PrOs2 in Fd-3m by PBEsol -> bulk modulus B 211 GPa
Fe4Al3Ge in Pmmm by r2SCAN+DMFT at 600 K with a fixed double counting -> DMFT magnetic-ion character of the band-edge states (lesser of the two edge values, 0 if there is no gap or a broad band defines it) 0.00 %
Sr2(CN2)F2 in P-3m1 by HSE06 -> theoretical smallest direct band-gap energy Eg,dir 5.05 eV
Fe2IrGa in F-43m by r2SCAN -> magnetic moment 1.45 Bohr magnetons per atom
Ti2SiN in P6_3/mmc, compare: mixture by LDA -> volume in the local-density approximation 11.75 Å³/atom, energy of formation ΔEf (DFT-LDA) -1.486 eV/atom
Ti4GeN3 in P6_3/mmc by r2SCAN -> E_form -1.62 eV/atom
hexagonal dinickel silicide(11-20) surface, treated as non-magnetic by r2SCAN -> work function 5.09 eV; vs measured: Ni2Si (Pnma): work function = 4.79 eV (polycrystal)
HgInPSe in R3m by r2SCAN -> crystallographic density Dx 6.45 g/cm^3, decomposition energy ΔEd (compound minus competing phases) 23 meV atom⁻¹, cohesive energy (E_coh) 2.53 eV/atom
SbI in C2/m by r2SCAN+rVV10 -> crystallographic density Dx 5.36 g/cm^3, decomposition energy ΔEd (compound minus competing phases) 29 meV atom⁻¹, cohesive energy (E_coh) 2.31 eV/atom
SrRu2B2 in Fddd by r2SCAN -> E_form -0.35 eV/atom
Cd3Te2S(11-20) surface in P3m1 by r2SCAN+rVV10 -> γ_surf 0.35 J m⁻²
TbRh3B2 in P6/mmm, treated as non-magnetic by r2SCAN -> shear modulus of elasticity 114 GPa, modulus of elasticity 292 GPa